DFT results

Task: estimate the LDA result for the (100) face of orthorhombic TaZrN3 in No. 62 (thickness t = 11.4 Å) (remark: doubtful: it includes the strain energy of another functional's geometry).
Answer: surface energy 1.64 J/m²

Task: estimate the PET-OMat-S (machine-learned potential) result for the (100) face of orthorhombic ordered Na0.8Li0.2I in No. 71 (thickness t = 6.7 Å).
Answer: surface energy 0.20 J/m²

Q: What does r2SCAN give for the (010) face of triclinic Mo6Nb2Ti in No. 2 (thickness t = 13.3 Å)?
A: The surface energy is 2.76 J/m².

Task: estimate the PBEsol result for the (010) surface of Mg2Ir3Zn3 in Amm2 (5.9 Å film).
Answer: surface energy 1.75 J/m²